Formula & Case & Theory & Remark & Result \\
\hline
decomposition of adsorbed Ta(NH₃)Cl₂ to adsorbed Ta(NH₃)Cl and adsorbed Cl on the nitrogen-terminated (10-11) face of ε-TaN & - & r²SCAN+rVV10//rev-vdW-DF2 & this method puts whole depositions too far uphill & reaction energy (each species adsorbed separately) -0.37 eV \\
splitting of chemisorbed SiH₃Cl into adsorbed SiH₃ and a chlorine adatom on Si-terminated C54-type TiSi₂(111) & - & optB88-vdW//rev-vdW-DF2 & not checked against measurements; a pose with a barely broken bond is lower & reaction energy (each species adsorbed separately) -0.26 eV \\
reaction Rh(C2H4)2(Cp)* + O* → Rh(C2H4)2* + cyclo[CH(O)CHCHCHCH]* on Rh(211) & - & RPBE//rev-vdW-DF2 & this method puts whole depositions too far uphill; a pose with a barely broken bond is lower & reaction energy (each species adsorbed separately) -1.09 eV \\
bare silicon (001) wafer surface, 2×1 reconstructed & reaction BH3(g) → BH2* + H* (dissociative adsorption) at facing atoms of two dimer rows (bare Si and bare Si), 2.36 nm² cell & RPBE//r²SCAN+rVV10 & not checked against measurements; the path was followed in a higher electronic state & reaction energy (from the separated reactants to the product) -1.83 eV \\
elementary step Zn(C₂H₅)F* + * → ZnF* + C₂H₅* on Ir(111) & - & RPBE//rev-vdW-DF2 & this method puts whole depositions too far uphill & reaction energy (each species adsorbed separately) -0.71 eV \\
dissociation of adsorbed CH₃N into adsorbed CH₂N and an adsorbed H atom on Ni-terminated δ-Ni₂Si(100) (axes b < a < c) & - & r²SCAN+rVV10//rev-vdW-DF2 & not checked against measurements & reaction energy (each species adsorbed separately) 0.29 eV \\
the reaction MoF4* → MoF3* + F* on Mo/N-terminated β-Mo2N(001) & - & RPBE//rev-vdW-DF2 & this method puts whole depositions too far uphill & reaction energy (each species adsorbed separately) 0.11 eV \\
reaction H2* → 2 H* on Ru(0001) precovered with 1.9 dmpd per nm² & 1.59 nm² cell, dmpd: 2,4-dimethylpentadienyl & r²SCAN+rVV10//rev-vdW-DF2 & not checked against measurements; an adsorbed state may be short-lived & reaction energy (each species adsorbed separately) -0.79 eV \\
CH₃N(C)CH₂CH₂NCH₃* → CH₃N(C)CH₂CH₂NCH₂* + H* on Al/Ni-terminated NiAl(110) & - & optB88-vdW//rev-vdW-DF2 & not checked against measurements & reaction energy (each species adsorbed separately) 0.12 eV \\
clean W(110) surface & reaction [C2H3O2]* + AlMe3 → Me* + [C2H3O2]AlMe2* (AlMe3 = trimethylaluminium) at a full inhibitor layer of acetic acid (bound by AcOH → C2H3O2* + ½ H2; 7.4 per nm²), 1.48 nm² cell & rev-vdW-DF2//r²SCAN+rVV10 & not checked against measurements & reaction energy (from the separated reactants to the adsorbed products) 0.80 eV \\
surface decomposition of CH₂CH* to C₂H₂* + H* on the Al termination of RuAl(100) & - & optB88-vdW//rev-vdW-DF2 & not checked against measurements & reaction energy (each species adsorbed separately) 0.29 eV \\
bond scission in SiI₃N(CH₃)₂* to give N(CH₃)₂* and SiI₃* on ZrSi₂(021) with Si termination (axis convention c < a < b) & - & RPBE//rev-vdW-DF2 & not checked against measurements & reaction energy (each species adsorbed separately) -1.05 eV \\
the reaction Al(MeCp)I* → AlI* + (MeCp)* on Al/Sc-terminated Al3Sc(111) & - & RPBE//rev-vdW-DF2 & this method puts whole depositions too far uphill; an adsorbate has partly split & reaction energy (each species adsorbed separately) -0.43 eV \\
Cl-terminated Si(001)-(2×1) except at the reaction site & reaction SiH2(g) → SiH2* (addition to dangling bonds; the Si atom bridges the two sites) at the two atoms of one dimer (bare Ge and bare Ge), 2.36 nm² cell & r²SCAN+rVV10 & not checked against measurements; a structure isn't fully relaxed & reaction energy (from the separated reactants to the product) -3.56 eV \\
the reaction CH3N(CH2)CH3* → CH3N(CH)CH3* + H* on Al-terminated Al3Ti(110) & - & rev-vdW-DF2 & not checked against measurements & reaction energy (each species adsorbed separately) 0.63 eV \\
the reaction Al(EtCp)* → Al* + (EtCp)* on Al/Co-terminated CoAl(110) & - & optB88-vdW//rev-vdW-DF2 & this method puts whole depositions too far uphill & reaction energy (each species adsorbed separately) 0.52 eV \\